Simulation summary

PBEsol gives P2Se5 (space group No. 43) a heat of formation of 0.03 eV per atom.
MACE-MPA-0 (machine-learned potential) predicts that Ag3PS4 (space group No. 31) (remark: without LO-TO splitting) has an ω_max(Γ) of 471 1/cm.
PET-OMat-S (machine-learned potential) predicts that CuFe3Co (space group No. 10) has an atomic volume of 11.6 Å³/atom.
SevenNet-0 (machine-learned potential) gives Mg3Cd3S5Te (space group No. 156) a heat of formation of -0.97 eV per atom.
DD-r2SCANH gives Ti3Si4C7 (space group No. 160) ((10-10) biaxial strain, ε = +1%) a calculated band gap of 1.34 eV.
When unstrained NbLiO3 (R3c) is measured, the thermal conductivity is 4.2 W/(m K) (300 K, may be up to 25% too high), the thermal conductivity is 4.5 W/(m K) (single crystal, in the basal plane, 300 K) and the thermal conductivity is 4.4 W/(m K) (single crystal, along c, 300 K). PET-OMat-S (machine-learned potential) predicts that ferroelectric NbLiO3 (-1.2% uniaxial strain parallel to [0001]) has a mean phonon thermal conductivity κph at a temperature of 300 K of 3.531 W/(m K), an in-plane (⊥ c) lattice thermal conductivity at 300 K of 3.262 W/(m K), a lattice thermal conductivity κL along c at 300 K of 4.070 W/(m K) and a κl,avg (300 K, no isotope scattering) of 3.535 W/(m K).
LDA gives Al4Sr2BaO9 (space group No. 166) a calculated direct band gap of 3.522 eV.
HSE06 gives InZn2KSe4 (space group No. 23) an atomic volume of 29.0 Å³/atom.